Crystal; Symmetry; Case; Theory; Remark; Result
In/Ta co-doped orthorhombic Pbcn HfO2 with 6.25% In and 6.25% Ta on the cation sites; -; no applied stress, one SQS realization with cell contents Hf28In2Ta2O64; r2SCAN+rVV10; -; "ECN of O 2.9; average first-shell bond length of O 2.075 Å"
gas-phase dissociative ionization e⁻ + SnMe2I2 → SnMeI2⁺ + CH3 + 2 e⁻; -; -; CCSD(T)//ωB97X-D3(BJ); not checked against measurements; thermochemical threshold at 0 K 10.04 eV
amorphous Ga-Zn oxide (Ga:Zn = 2:1); -; O atom (bonded to 2 Ga and 1 Zn at 1.82 to 1.99 Å), defect-free, quenched sample 2; r2SCAN with semicore states; "such values missed their lab check; a learned potential made the glass"; ¹⁷O quadrupole coupling C_Q (eQV_zz/h) 6.27 MHz
first transition state (TS1) for HF2⁻ attack on Si(OH)F2-OSiH3 (a cluster representing SiO2) leading to Si–O bond rupture in water; -; "6 further explicit waters, etchant at 1 mol/L, associative path; at this point: Si-F forms"; ωB97M-V/SMD//B3LYP-D4; -; "Wiberg bond order between the central Si and the leaving O 0.74; IAO partial charge of the central Si 2.01 e; intrinsic atomic orbital (IAO) charge of the departing oxygen -1.02 e; Wiberg index for the partially formed Si-F bond 0.17"
[Ta(C6H6O7)(OH)3(H2O)]⁰(aq); -; "distorted octahedral, singlet, ligand bound by 1 alcohol O and 1 carboxyl O, protonated at carboxyl O ×2; ligand, in any protonation state: citrate"; ωB97M-V/SMD//B3LYP-D4 with no outer waters; -; "highest occupied orbital eigenvalue ε_H -10.165 eV; lowest unoccupied MO energy (orbital may be spatially diffuse) 0.661 eV; Gibbs energy of solvation in a continuum solvent -185.0 kJ mol⁻¹; molecular electric dipole moment 11.49 D"
O2 adsorbed on Ir(111) precovered with 1.9 (MeCp) per nm²; -; 1.61 nm² cell; RPBE//rev-vdW-DF2; the same calculation in rev-vdW-DF2 missed its lab check on clean surfaces; energy of adsorption (negative = exothermic) -0.95 eV
free pair of neutral hydrogen and zirconium atoms; -; energetically lowest electronic state obtained; scalar-relativistic r2SCAN; -; "excitation energy from the lowest to the next electron configuration found at 1.2 Å 0.02 eV; excitation energy from the lowest to the next electron configuration found at 1.3 Å 0.05 eV; excitation energy from the lowest to the next electron configuration found at 1.4 Å 0.05 eV; excitation energy from the lowest to the next electron configuration found at 1.5 Å 0.05 eV"
gaseous MoMeCl3; -; name: trichloro(methyl)molybdenum; ωB97X-D3(BJ); -; "ZPE 1.072 eV; lowest harmonic wavenumber ν̃_min 93 cm-1; highest harmonic frequency 3134 cm-1"
a free-standing (101) film of 6 cation layers cut from tetragonal (P42/nmc) Hf0.5Zr0.5O2; -; indexed on a 3.6 × 3.6 × 5.2 Å cell, Hf and Zr in alternate planes, bare, doped with 1 Sr for Hf and 1 O vacancy per 45 Å² cell, dopants in the outermost cation layer; r2SCAN on r2SCAN+rVV10 geometries; "the same calculation in r2SCAN+rVV10 missed its lab check; the doped film is only metastable; the doped film is only metastable with the dopants in the middle"; segregation energy from the film's middle (negative if favorable) -3.253 eV per Sr
α-quartz SiO2(0001) with 9.7 OH per nm² before adsorption, all in geminal Si(OH)2 pairs, after taking up 1.4 HF per nm²; -; reaction HF(g) → HF(surface, split or whole), surface area of 1.44 nm² per cell; HSE06//r2SCAN+rVV10; not checked against measurements; "avg. reaction energy, zero to current coverage -0.60 eV; incremental reaction energy, averaged from 0.7 per nm² up to this coverage -0.60 eV"
free pair of neutral helium and manganese atoms; -; energetically lowest electronic state obtained; scalar-relativistic r2SCAN; -; "energy of the HOMO with the atoms 0.05 Å apart -3.50 eV; energy of the HOMO with the atoms 0.07 Å apart -3.24 eV; energy of the HOMO with the atoms 0.1 Å apart -3.79 eV; energy of the HOMO with the atoms 0.125 Å apart -3.97 eV; energy of the HOMO with the atoms 0.15 Å apart -3.97 eV; energy of the HOMO with the atoms 0.2 Å apart -3.45 eV"
wurtzite ZnO; P63mc; Au on Zn's site, charge -1, Au relaxed off the site, no free-carrier scattering, 1e20 defects/cm³, averaged over directions; r2SCAN + T-matrix and Boltzmann transport; "this method missed its lab check on dopants that give free carriers; the defect's scattering is probably a little low"; LTC at 300 K with the defect modelled solely by changes in interatomic force constants 31.1 W m-1 K-1